| Formula | Case | Functional | Result |
|---|---|---|---|
| first intermediate in the aqueous cleavage of the B-N bond of B(NH2)(OH)-NHB(NH2)2 (a cluster model of boron nitride) by water (helped by H3PO4) | 3 further explicit waters, etchant at 1 mol/L, associative path; at this point: adduct | B3LYP-D4/C-PCM | B–N distance to the leaving group 1.500 Å |
| B(NH2)2-NHB(NH2)2(aq) | initial state, bond at the dash not yet attacked | B3LYP-D4/C-PCM | B–N distance to the leaving group 1.448 Å |
| third intermediate in the aqueous cleavage of the B-N bond of B(NH2)2-NHB(NH2)2 (a cluster model of boron nitride) by H3PO4 | 3 further explicit waters, etchant at 1 mol/L, associative path; at this point: adduct | B3LYP-D4/C-PCM | B–N distance to the leaving group 1.597 Å; B-O bond length (entering group) 1.457 Å; entering group–reaction centre–leaving group bond angle 111 ° |